{"compound": "BiPSr2Zn", "space_group": "No. 2", "system": "Sb_Bi, 1 in 6", "method": "HSE06", "theoretical widest DOS gap near the Fermi level E_F [eV]": 0.899, "theoretical energy separation between the highest filled and lowest empty states [eV]": 0.899}
{"compound": "Zr3B4", "space_group": "Immm", "system": "neutral Zr vacancy (12-fold site), 35-atom cell", "method": "r2SCAN", "avg. 1NN radial relaxation around the defect (+ outward, − inward) [Å]": 0.015, "maximum displacement of a host atom from its unrelaxed position [Å]": 0.071}
{"compound": "CaIrRhSn2", "space_group": "No. 129", "method": "r2SCAN", "density of states within about 0.2 eV of the Fermi energy [states/eV per atom]": 0.485}
{"compound": "Rh2Y2Zn(1 0 0)", "space_group": "No. 15", "system": "9.5 Å film", "method": "r2SCAN", "mean nearest-neighbor separation [Å]": 2.622, "extent of the slab's atomic coordinates along the surface normal [Å]": 7.699, "minimum nearest-neighbour distance [Å]": 2.528}